First-principles data

ωB97M-V//r2SCAN+rVV10 gives C2H4 on OH/H-terminated Si(100)-(2×1), one of each per dimer, with the OH groups all on one side of the dimer row (coverage 0.85 per nm², reacted: 2 of its C on 1 Si, inserted into a surface bond, and in the surface 1 Si-Si bond opened) (remark: not checked against measurements; other products may be lower) a reactive adsorption energy from the gas (negative if exothermic) of -1.43 eV.